Simulation summary

- Ta$_{35}$WN$_{18}$ (space group Cm, monoclinic): DFT (r2SCAN) modulus of rigidity (G) 157 GPa, E-modulus 402 GPa
- SrAl$_3$Ge (space group P4/mmm, tetragonal): DFT (r2SCAN) modulus of rigidity (G) 17 GPa, E-modulus 45 GPa
- Ra$_3$Pd$_2$ (space group P6$_3$/mmc, hexagonal): DFT (r2SCAN) modulus of rigidity (G) 7 GPa, E-modulus 17 GPa
- ThSiSe (space group P21/m): DFT (r2SCAN) modulus of rigidity (G) 53 GPa, E-modulus 133 GPa
- W: DFT (r2SCAN) modulus of rigidity (G) 162 GPa, E-modulus 417 GPa [expt.: shear modulus 150 GPa (soft), Young's modulus 410 GPa (bcc)]
- Ba$_2$SrSi$_4$ (space group P4$_2$/mnm, tetragonal): DFT (r2SCAN) modulus of rigidity (G) 22 GPa, E-modulus 55 GPa
- Ba3(O2)7 (space group C2/m): r²SCAN+rVV10 modulus of rigidity (G) 11 GPa, E-modulus 31 GPa
- kurnakovite (MgB$_3$O$_3$(OH)$_5$·5H$_2$O): r²SCAN+rVV10 modulus of rigidity (G) 21 GPa, E-modulus 54 GPa